Computed values

SrCa3Ir [C2/m] by DFT-r2SCAN → elastic modulus c11 50.4 GPa, elastic modulus c12 15.7 GPa, elastic modulus c13 15.4 GPa, elastic modulus c22 63.0 GPa, elastic modulus c23 14.2 GPa, elastic modulus c33 45.4 GPa
CaLa2Cu2O7 [I4/mmm] by DFT-HSE06 → theoretical bandgap energy 1.64 eV
SrCaMgAsP [Cmc21] by r2SCAN+rVV10 → electron effective mass along the a axis 0.17 m₀, conduction-band effective mass along c 0.80 m₀, electron effective mass along b 0.96 m₀
MnCu5Au6 [P2/m] by DFT-r2SCAN → net spin moment 0.00 μ_B/atom
Rb4YAc3S8 [R-3m] by r2SCAN+rVV10 → 3p orbital population per S atom (occupied states) 4.9, centroid of the occupied S 3p PDOS (E_VBM = 0) -0.93 eV
AgCu3S3 [R-3] by DFT-r2SCAN → electronic DOS at the Fermi energy 0.77 per eV per atom
CsCaCuF6 [Imma] by DFT-r2SCAN → ΔE to next VB (same spin) 0.38 eV
Fe4Al3 [I4/mmm] by DFT-r2SCAN → B0 142 GPa
RbIrF6 [P-1] by DFT-r2SCAN → V/N 15.8 Å^3/atom
AgScS2 [P-3m1] by DFT-r2SCAN → average Bader charge of Ag 0.50 e, average Bader charge of Sc 1.85 e, average Bader charge of S -1.17 e
TiNb5Ru10B4 [P4/m] by DFT-r2SCAN → zz component of the Ti electric-field-gradient tensor in its principal axis system -1.36 ×10²¹ V/m², EFG asymmetry parameter η at the Ti site 0.00, size of the Ti NMR quadrupolar coupling CQ 8.11 MHz, highest nuclear quadrupole resonance frequency of titanium 1.74 MHz, zz component of the B electric-field-gradient tensor in its principal axis system -0.11 ×10²¹ V/m², EFG asymmetry parameter η at the B site 0.93
LaCuSnS3 [Pnma] by DFT-r2SCAN → E_hull 48 meV/atom, E_coh 4.58 eV atom⁻¹, ρ_calc 5.19 g/cc, spin-orbit-corrected formation energy per atom -1.251 eV atom⁻¹
Sr2Ag3RuO6 [C2/m] by DFT-r2SCAN → MFA critical temperature Tc 79 K, θCW -94 K, magnon bandwidth W 15 meV, max. magnon speed 14 km s⁻¹, minimum spin-wave velocity 1.4 km s⁻¹
Ba3Ga2SnSi [Imm2] by DFT-r2SCAN → bulk resistivity times mean free path along the axis where the product is largest 367 ×10⁻¹⁶ Ω m²
Eu(BF4)2 [C2/m] by DFT-r2SCAN → mean Bader atomic volume of europium 18.4 Å3, mean Bader atomic volume of boron 1.0 Å3, mean Bader atomic volume of fluorine 13.3 Å3
TaNbW4 [P-3m1] by DFT-r2SCAN → V/N 16.5 Å^3/atom
Ag2HgSiO4 [Fmm2] by DFT-r2SCAN → average Bader charge of Ag 0.64 e, average Bader charge of Hg 1.04 e, average Bader charge of Si 3.29 e, average Bader charge of O -1.41 e
PdPtB [Pmn21] by DFT-r2SCAN → bare Drude plasma energy 5.64 eV, lowest unscreened intraband plasma energy over electric-field directions 4.39 eV, lowest plasmon energy 21.76 eV, fraction of incident sunlight absorbed by an opaque specimen 47 %, T_vis of a 10 nm film 25 %, bandwidth of hyperbolic dispersion 0.07 eV
C6H22N2O6P2 [P21/c] by r2SCAN+rVV10 → hole effective mass along a direction 12° from [10−1] 10 m₀, hole mass along the b-axis 11 m₀
Y3NiRh2 [P-3m1] by DFT-r2SCAN → V/N 19.7 Å^3/atom
Ag3Sn [Pmm2] by DFT-r2SCAN → bare Drude plasma energy 7.39 eV, lowest unscreened intraband plasma energy over electric-field directions 7.01 eV, lowest plasmon energy 10.71 eV, quasi-static Q_LSPR (−ε1/ε2) at 633 nm 0.80, fraction of incident sunlight absorbed by an opaque specimen 23 %, T_vis of a 10 nm film 25 %
Ni7In2GaAs2 [C2/m] by DFT-r2SCAN → 4s orbital population per Ga atom (occupied states) 1.3, occupied Ga 4s band centre relative to EF -7.64 eV, 4p orbital population per Ga atom (occupied states) 2.6, occupied Ga 4p band centre relative to EF -4.10 eV, 4s orbital population per As atom (occupied states) 1.7, occupied As 4s band centre relative to EF -11.63 eV
Zr6FeSi2 [P-62m] by DFT-r2SCAN → net spin moment 0.27 μ_B/atom
KYCuBr6 [C2] by r2SCAN+U+rVV10 → Cu–Br nearest-neighbor distance 2.45 Å, Y–Br nearest-neighbor distance 2.71 Å, K–Br nearest-neighbor distance 3.24 Å
Na3Sr3SbP2 [P-62m] by DFT-HSE06 → theoretical bandgap energy 1.56 eV
C9H16O4 [P-1] by r2SCAN+rVV10 → energy spacing of the two uppermost valence bands 0.04 eV
La5GeSe4 [I4/m] by r2SCAN+rVV10 → lanthanum 5d density of states at the Fermi energy per eV per lanthanum atom 0.66, lanthanum 4f density of states at the Fermi energy per eV per lanthanum atom 0.14, germanium 4s density of states at the Fermi energy per eV per germanium atom 0.003, germanium 4p density of states at the Fermi energy per eV per germanium atom 0.18, selenium 4p density of states at the Fermi energy per eV per selenium atom 0.056
CsAsF6 [R-3] by r2SCAN shifted to the HSE06 gap → ordinary index no at 589 nm (E ⊥ c) 1.43, index of refraction along c at a wavelength of 589 nm 1.44
Cu2AsPO7 [Cm] by r2SCAN shifted to the HSE06 gap → long-wavelength refractive index 1.80, clamped-ion dielectric permittivity ε(∞) 3.24, real part of the complex refractive index at 589 nm 1.84, long-wavelength Δn 0.173, Δn at 589 nm 0.198, Abbe no. 30
Mg3Ag2 [I4/mmm] by DFT-r2SCAN → absorptive part of the interband relative permittivity at 0.5 eV 39, absorptive part of the interband relative permittivity at 0.75 eV 11, absorptive part of the interband relative permittivity at 1 eV 8.0, absorptive part of the interband relative permittivity at 1.25 eV 15, absorptive part of the interband relative permittivity at 1.5 eV 26, absorptive part of the interband relative permittivity at 2 eV 21
C13H8Cu2N3O4 [Cc] by r2SCAN+rVV10 → 2p orbital population per N atom (occupied states) 3.5, centroid of the occupied N 2p PDOS (E_VBM = 0) -5.13 eV, 1s orbital population per H atom (occupied states) 0.7, centroid of the occupied H 1s PDOS (E_VBM = 0) -6.61 eV
CoInGa2 [Cmcm] by DFT-r2SCAN → absorptive part of the interband relative permittivity at 0.5 eV 54, absorptive part of the interband relative permittivity at 0.75 eV 31, absorptive part of the interband relative permittivity at 1 eV 21, absorptive part of the interband relative permittivity at 1.25 eV 19, absorptive part of the interband relative permittivity at 1.5 eV 25, absorptive part of the interband relative permittivity at 2 eV 29